DFT results

Na5MnZr2F15 (Cmcm) / r2SCAN+U / elastic constant C44 34.4 GPa / elastic constant C55 18.8 GPa / elastic constant C66 19.9 GPa
CaPd3Sn (Cmcm) / r2SCAN meta-GGA / 4d-projected electron count per Pd site in the occupied bands 9.4 / centroid of the occupied Pd 4d PDOS (EF = 0) -2.95 eV / 5s-projected electron count per Sn site in the occupied bands 1.5 / centroid of the occupied Sn 5s PDOS (EF = 0) -7.80 eV / 5p-projected electron count per Sn site in the occupied bands 2.8 / centroid of the occupied Sn 5p PDOS (EF = 0) -3.43 eV
ordered Hf0.5Zr1.5Se3 (C2/m) / r2SCAN meta-GGA / average Bader volume per Hf atom 13.8 Å^3 / average Bader volume per Zr atom 14.3 Å^3 / average Bader volume per Se atom 29.1 Å^3
Cs2TlNiOF5 (I4mm) / r2SCAN+U / V/N 17.2 Å³/atom
Ca2RhGa7 (P-4m2) / r2SCAN meta-GGA / bare Drude plasma energy 4.77 eV / minimum Drude plasma frequency over polarization directions 3.03 eV / lowest plasmon energy 13.88 eV / percentage of solar radiation absorbed by an opaque slab 39 % / visible light transmittance of a 10 nm film 16 % / hyperbolic bandwidth 0.00 eV
La2Pd4GeP3 (P4mm) / r2SCAN meta-GGA / bulk modulus K 127 GPa
TlOsOBr4 (C2/m) / r2SCAN+rVV10 / average Tl Bader charge 0.73 e / average Os Bader charge 1.60 e / average O Bader charge -0.90 e / average Br Bader charge -0.36 e
Rb2DyAcSe4 (P2/m) / r2SCAN+rVV10 (remark: 4f levels left out) / energy above the convex hull 24 meV per atom / density ρ 5.51 g cm⁻³
ZrO(SO4) (C2/c) / HSE06 hybrid DFT / calculated energy gap 5.85 eV
C12H8Cl2N2O5 (P-1) / r2SCAN+rVV10 / average C Bader charge 0.34 e / average H Bader charge 0.25 e / average O Bader charge -0.93 e / average N Bader charge -0.48 e / average Cl Bader charge -0.20 e
Rh2IrZn (P4/mmm) / r2SCAN meta-GGA / NN Rh–Zn separation 2.66 Å / NN Rh–Ir separation 2.67 Å
La2NiAu3Al4 (P-4m2) / r2SCAN meta-GGA / Re(ε) at 633 nm -2.6 / Im(ε) at 633 nm 13